| Compound | Case | Method | Remark | Result |
|---|---|---|---|---|
| a 4-atom Sb cluster on TiN(111), with a full layer of NH in the places of the next N | lowest flat-lying form | r2SCAN+rVV10 | an idealized termination | r_min(Sb-Sb) within the cluster 2.77 Å; shortest distance to a surface H atom 2.85 Å; net Bader charge of the cluster -0.45 e; net spin magnetization of the cluster by Hirshfeld partitioning 0.6 μ_B; adhesion energy relative to the free cluster frozen in its supported geometry (positive = bound) 1.39 eV |
| supported Sb_3 cluster on bare GaN(10-10) | lowest heaped or upright form | r2SCAN+rVV10 | - | r_min(Sb-Sb) within the cluster 2.71 Å; shortest distance to a surface N atom 2.09 Å; net Bader charge of the cluster 0.40 e; net spin magnetization of the cluster by Hirshfeld partitioning 0.8 μ_B; adhesion energy relative to the free cluster frozen in its supported geometry (positive = bound) 3.91 eV |
| cluster of 4 Sb atoms on the bare (0001) surface of α-Al2O3 | lowest flat-lying form | r2SCAN+rVV10 | the flat form isn't level | r_min(Sb-Sb) within the cluster 2.80 Å; shortest distance to a surface O atom 2.17 Å; net Bader charge of the cluster 0.02 e; net spin magnetization of the cluster by Hirshfeld partitioning 0.0 μ_B; adhesion energy relative to the free cluster frozen in its supported geometry (positive = bound) 2.62 eV |
| adsorbed Sb cluster of size n = 6 on Ta(110) | lowest heaped or upright form | r2SCAN+rVV10 | - | r_min(Sb-Sb) within the cluster 2.69 Å; shortest distance to a surface Ta atom 2.70 Å; net Bader charge of the cluster -2.10 e; net spin magnetization of the cluster by Hirshfeld partitioning 0.0 μ_B; adhesion energy relative to the free cluster frozen in its supported geometry (positive = bound) 13.54 eV |
| a 3-atom Sb cluster on bare AlN(10-10) | lowest heaped or upright form | r2SCAN+rVV10 | - | r_min(Sb-Sb) within the cluster 2.71 Å; shortest distance to a surface N atom 2.10 Å; net Bader charge of the cluster -0.21 e; net spin magnetization of the cluster by Hirshfeld partitioning 0.7 μ_B; adhesion energy relative to the free cluster frozen in its supported geometry (positive = bound) 3.77 eV |
| Sb_5 cluster on the clean distorted cubic TaN(100) surface | lowest flat-lying form | PBEsol | a soft, vacancy-free slab, unlike the real crystal | r_min(Sb-Sb) within the cluster 2.82 Å; shortest distance to a surface Ta atom 2.79 Å; net Bader charge of the cluster -1.12 e; net spin magnetization of the cluster by Hirshfeld partitioning 0.0 μ_B; adhesion energy relative to the free cluster frozen in its supported geometry (positive = bound) 8.66 eV |
| a 5-atom Sb cluster on bare tetragonal W2N(001), of the β-Mo2N type | lowest heaped or upright form | PBEsol | the surface is metastable, as it has a lower form | r_min(Sb-Sb) within the cluster 2.85 Å; shortest distance to a surface N atom 2.51 Å; net Bader charge of the cluster -0.50 e; net spin magnetization of the cluster by Hirshfeld partitioning 0.0 μ_B; adhesion energy relative to the free cluster frozen in its supported geometry (positive = bound) 10.71 eV |
| Sb_3 cluster supported on a WS2 monolayer | lowest heaped or upright form | r2SCAN+rVV10 | the heaped form may be barely stable, or a saddle | r_min(Sb-Sb) within the cluster 2.63 Å; shortest distance to a surface S atom 2.59 Å; net Bader charge of the cluster 0.17 e; net spin magnetization of the cluster by Hirshfeld partitioning 0.8 μ_B; adhesion energy relative to the free cluster frozen in its supported geometry (positive = bound) 0.55 eV |
| 3-atom Sb cluster on CH3-covered Si(111) with full coverage of one CH3 on each top-layer Si atom | lowest heaped or upright form | r2SCAN+rVV10 | - | r_min(Sb-Sb) within the cluster 2.70 Å; shortest distance to a surface H atom 3.37 Å; net Bader charge of the cluster 0.03 e; net spin magnetization of the cluster by Hirshfeld partitioning 0.9 μ_B; adhesion energy relative to the free cluster frozen in its supported geometry (positive = bound) 0.30 eV |
| a 2-atom Sb cluster on a free monolayer of MoS2, with one top S in 16 missing | lowest flat-lying form | r2SCAN+rVV10 | the flat form isn't level | r_min(Sb-Sb) within the cluster 2.79 Å; shortest distance to a surface S atom 2.47 Å; net Bader charge of the cluster 0.34 e; net spin magnetization of the cluster by Hirshfeld partitioning 0.0 μ_B; adhesion energy relative to the free cluster frozen in its supported geometry (positive = bound) 2.22 eV |
| Sb_5 on 2D hexagonal BN (monolayer) | lowest flat-lying form | r2SCAN+rVV10 | - | r_min(Sb-Sb) within the cluster 2.65 Å; shortest distance to a surface N atom 3.55 Å; net Bader charge of the cluster 0.07 e; net spin magnetization of the cluster by Hirshfeld partitioning 1.0 μ_B; adhesion energy relative to the free cluster frozen in its supported geometry (positive = bound) 0.74 eV |
| Sb_4/m-HfO2(-111) (clean surface) | lowest heaped or upright form | r2SCAN+rVV10 | - | r_min(Sb-Sb) within the cluster 2.81 Å; shortest distance to a surface O atom 2.95 Å; net Bader charge of the cluster 0.11 e; net spin magnetization of the cluster by Hirshfeld partitioning 0.0 μ_B; adhesion energy relative to the free cluster frozen in its supported geometry (positive = bound) 1.03 eV |
| Sb_3 cluster supported on a WSe2 monolayer | lowest heaped or upright form | r2SCAN+rVV10 | - | r_min(Sb-Sb) within the cluster 2.71 Å; shortest distance to a surface Se atom 3.73 Å; net Bader charge of the cluster 0.05 e; net spin magnetization of the cluster by Hirshfeld partitioning 0.9 μ_B; adhesion energy relative to the free cluster frozen in its supported geometry (positive = bound) 0.41 eV |